At the GGA-PBEsol level, Ge2ScSbTe5 (Cm) shows a mean bond length between the Sc site and its 6 nearest neighbours of 2.933 angstrom.

At the GGA-PBEsol level, ScGa2AlO6 (Cm, No. 8) shows a mean bond length between the Sc site and its 6 nearest neighbours of 2.084 angstrom.

According to PBE+D3(BJ), Sc2Sb2S3Te3 (Cm, No. 8) has a mean bond length between the Sc site and its 6 nearest neighbours of 2.749 angstrom.

At the GGA-PBE level, Cu3Sc2AlO6 (C2/m, No. 12) shows a mean bond length between the Sc site and its 6 nearest neighbours of 2.131 angstrom.